Calculated properties

With DD-r2SCAN, we obtain for a H–H defect pair (H_i–H_i) in m-hafnium oxide (net spin 1 μB at charge +1 and 0 μB at charge 0, in a metastable form at charge +1) (remark: one charge is never the lowest (negative U); such values missed their lab check) a vertical emission energy for radiative capture of an electron by the defect in charge state +1 of 0.07 eV.
With DFT-r2SCAN, we obtain for an oxygen divacancy (V_O–V_O) in beta-gallium oxide in C2/m (on the O site with 3 Ga neighbours at a mean 1.91 Å and the O site with 3 Ga neighbours at a mean 1.87 Å, net spin 1 μB at charge +3 and 0 μB at charge +2, in a metastable form at charge +3) (remark: one charge is never the lowest (negative U); the pair isn't bound at some charges; one charge would lose its carrier to a band; such energies were too low in their lab check) a vertical emission energy for radiative capture of an electron by the defect in charge state +3 of 1.65 eV.
Calculations on Pd on Si's site in α-quartz SiO2 in P3221 (net spin 2 μB at charge 0 and 1 μB at charge -1, in a metastable form at charge 0) with DFT-r2SCAN (remark: a lower state was found; such energies were too low in their lab check) yield a vertical emission energy for radiative capture of an electron by the defect in charge state 0 of 3.39 eV, a vertical defect-to-conduction-band transition energy, initial charge -1 of 5.27 eV, a vertical optical emission energy, defect to valence band, charge -1 before capture of 1.34 eV and a vertical absorption energy for exciting a valence band electron to the defect at charge 0 of 3.22 eV.
Calculations on a nitrogen–silicon divacancy (V_N–V_Si) in β-silicon nitride in P6_3/m (on the N site with 3 Si neighbours at a mean 1.73 Å, net spin 1 μB at charge 0 and 0 μB at charge -1, in a metastable form at charge -1) with DD-r2SCAN (remark: such values missed their lab check) yield a vertical emission energy for radiative capture of an electron by the defect in charge state 0 of 3.65 eV, a vertical defect-to-conduction-band transition energy, initial charge -1 of 5.53 eV, a vertical optical emission energy, defect to valence band, charge -1 before capture of 1.42 eV and a vertical absorption energy for exciting a valence band electron to the defect at charge 0 of 3.30 eV.
Calculations on Mg incorporated on the Si sublattice in 4H-silicon carbide in P6_3mc (on the quasi-cubic site of Si, net spin 2 μB at charge 0 and 1 μB at charge -1) with DFT-HSE06 (remark: such energies were too low in their lab check) yield a vertical emission energy for radiative capture of an electron by the defect in charge state 0 of 2.15 eV, a vertical defect-to-conduction-band transition energy, initial charge -1 of 2.75 eV, a vertical optical emission energy, defect to valence band, charge -1 before capture of 0.39 eV and a vertical absorption energy for exciting a valence band electron to the defect at charge 0 of 0.99 eV.
Calculations on Sb incorporated on the Al sublattice in α-alumina in R-3c (net spin 1 μB at charge +1 and 0 μB at charge 0) with DD-r2SCAN (remark: one charge is never the lowest (negative U); such values missed their lab check) yield a vertical emission energy for radiative capture of an electron by the defect in charge state +1 of 3.20 eV, a vertical defect-to-conduction-band transition energy, initial charge 0 of 6.43 eV, a vertical optical emission energy, defect to valence band, charge 0 before capture of 3.72 eV and a vertical absorption energy for exciting a valence band electron to the defect at charge +1 of 6.95 eV.
With DFT-r2SCAN, we obtain for a B–Ni defect pair (B_Si–Ni_i) in diamond cubic silicon (net spin 1 μB at charge 0 and 0 μB at charge -1) (remark: such energies were too low in their lab check) a vertical emission energy for radiative capture of an electron by the defect in charge state 0 of 0.47 eV and a vertical absorption energy for exciting a valence band electron to the defect at charge 0 of 0.30 eV.
Calculations on W incorporated on the Zr sublattice in baddeleyite (zirconia) (net spin 0 μB at charge +2 and 1 μB at charge +1) with HISS (remark: the host also self-traps holes; such values missed their lab check) yield a vertical optical emission energy, defect to valence band, charge +1 before capture of 2.30 eV and a vertical absorption energy for exciting a valence band electron to the defect at charge +2 of 4.30 eV.